{"compound": "Al9Ag2Ti", "space_group": "P4/mmm, #123", "system": "neutral silver vacancy defect (VAg), 48-atom cell, from the pure elements", "method": "r2SCAN", "ΔEf [eV]": 0.1}
{"compound": "CrLi5Cl8", "space_group": "Cmmm, #65", "system": "neutral lithium vacancy defect (VLi) (site 2 of 2), 28-atom cell, from the pure elements", "method": "LDA", "ΔEf [eV]": 4.2}
{"compound": "pinchite (Hg5O4Cl2)", "system": "neutral mercury vacancy defect (VHg) (site 1 of 3), 44-atom cell, from the pure elements", "method": "HSE06", "remark": "doubtful: it includes the strain energy of another functional's geometry", "ΔEf [eV]": 4.5}
{"compound": "Ni5Pt6Mo", "space_group": "Cmmm, #65", "system": "neutral platinum on the nickel site (PtNi) (site 3 of 3), 36-atom cell, from the pure elements", "method": "r²SCAN+rVV10", "ΔEf [eV]": 0.2}
{"compound": "TaTi4C5", "space_group": "I4/m", "system": "neutral C vacancy (next to 2 Ta and 4 Ti), 30-atom cell, from the pure elements", "method": "r2SCAN", "ΔEf [eV]": 1.0}
{"compound": "Zr2Ti3CrN6", "space_group": "Amm2", "system": "neutral Ti vacancy (site 3 of 3), 24-atom cell, from the pure elements", "method": "HSE06", "remark": "doubtful: it includes the strain energy of another functional's geometry", "ΔEf [eV]": 2.9}
{"compound": "Ga8Se3S5", "space_group": "P3m1, #156", "system": "neutral sulfur vacancy defect (VS) (site 2 of 5), 48-atom cell, from the pure elements", "method": "r²SCAN+D3(BJ)", "ΔEf [eV]": 3.6}
{"compound": "CuMg2Ca2P3", "space_group": "P6_3/mmc, #194", "system": "neutral magnesium on the copper site (MgCu), 48-atom cell, from the pure elements", "method": "LDA", "remark": "doubtful: it includes the strain energy of another functional's geometry", "ΔEf [eV]": 0.5}
{"compound": "VHfS2Se2", "space_group": "Cm, #8", "system": "neutral sulfur vacancy defect (Va_S) (next to 2 Hf and 1 V), 36-atom cell, from the pure elements", "method": "MACE-MPA-0 (machine-learned potential)", "remark": "doubtful: it includes the strain energy of another functional's geometry", "ΔEf [eV]": 2.1}
{"compound": "In4CuMg", "space_group": "I4/mcm, #140", "system": "neutral copper on the indium site (CuIn), 24-atom cell, from the pure elements", "method": "mBEEF", "remark": "doubtful: it includes the strain energy of another functional's geometry", "ΔEf [eV]": 0.6}
{"compound": "Zn4Hg3CdS8", "space_group": "P3m1, #156", "system": "neutral sulfur vacancy defect (VS) (site 6 of 8), 48-atom cell, from the pure elements", "method": "r²SCAN+D4", "remark": "doubtful: it includes the strain energy of another functional's geometry", "ΔEf [eV]": 4.0}
{"compound": "Zn8RuMg3", "space_group": "P3m1, #156", "system": "neutral zinc vacancy defect (VZn) (site 1 of 4), 36-atom cell, from the pure elements", "method": "r2SCAN", "ΔEf [eV]": 0.9}
{"compound": "Ga5In3TeSe7", "space_group": "P3m1, #156", "system": "neutral indium vacancy defect (VIn) (site 2 of 3), 48-atom cell, from the pure elements", "method": "PBEsol+D3(BJ)", "remark": "doubtful: it includes the strain energy of another functional's geometry", "ΔEf [eV]": 2.1}
{"compound": "AlAg12Mg3", "space_group": "P4/mmm, #123", "system": "neutral silver vacancy defect (VAg) (site 4 of 5), 32-atom cell, from the pure elements", "method": "SevenNet-l3i5 (machine-learned potential)", "ΔEf [eV]": 0.8}
{"compound": "Sc4CdZnO8", "space_group": "F-43m", "system": "neutral Sc vacancy, 28-atom cell, from the pure elements", "method": "TM", "remark": "doubtful: it includes the strain energy of another functional's geometry", "ΔEf [eV]": 12.9}
{"compound": "MoCs2Br6", "space_group": "Fm-3m, #225", "system": "neutral helium at an interstitial site (He_i), 36-atom cell, from the pure elements", "method": "r2SCAN", "ΔEf [eV]": 0.2}